Task: estimate the harmonic transition-state theory on rev-vdW-DF2 result for the dissociation of adsorbed CH3CHC into adsorbed CH2CHC and H on Ru(10-11) (remark: this method missed its lab check on barriers).
Answer: base-10 logarithm of the forward reaction rate constant in s⁻¹ at 200 °C 10.7, base-10 logarithm of the forward reaction rate constant in s⁻¹ at 300 °C 11.0, base-10 logarithm of the forward reaction rate constant in s⁻¹ at 400 °C 11.2 and log10(k_rev/s⁻¹) at 300 °C, per site at unit coverages 6.6